First-principles data

- Lu- and Ta-codoped o-Hf₀.₅Zr₀.₅O₂ (Pca2₁), Lu at 3.12% and Ta at 3.12% of the cation sublattice, stress-free, one quasi-random Hf15Zr15LuTaO64 cell, single domain, axis 1 the long one and 3 along the polarization as counted from fluorite: r²SCAN (remark: not checked against measurements) elastic modulus C11 361 GPa, elastic modulus C22 399 GPa, elastic modulus C33 390 GPa, elastic modulus C23 129 GPa, elastic modulus C13 104 GPa, elastic modulus C12 138 GPa
- polar orthorhombic HfO₂ (space group 29) with cation-site La at 6.25% and compensating O vacancies on 1.56% of the O sublattice, (001) film at +1% biaxial strain, one quasi-random Hf30La2O63 cell, single domain, axis 1 the long one and 3 along the polarization as counted from fluorite: r²SCAN (remark: not checked against measurements) elastic modulus C11 274 GPa, elastic modulus C22 361 GPa, elastic modulus C33 361 GPa, elastic modulus C23 114 GPa, elastic modulus C13 79 GPa, elastic modulus C12 97 GPa
- wurtzite GaN with Ca on 8.33% of the cation sites and Sn on 8.33% of the cation sites, stress-free, one quasi-random Ga40Ca4Sn4N48 cell, single domain: GGA-PBEsol (remark: not checked against measurements) elastic modulus C11 290 GPa, elastic modulus C12 119 GPa, elastic modulus C13 97 GPa, elastic modulus C33 300 GPa, elastic modulus C44 76 GPa
- (Mg, Ti)-codoped w-AlN with Mg on 16.7% and Ti on 16.7% of cation sites, (0001) film at +2% biaxial strain, one quasi-random Al32Mg8Ti8N48 cell, single domain: r²SCAN (remark: not checked against measurements) elastic modulus C11 306 GPa, elastic modulus C12 118 GPa, elastic modulus C13 116 GPa, elastic modulus C33 197 GPa, elastic modulus C44 113 GPa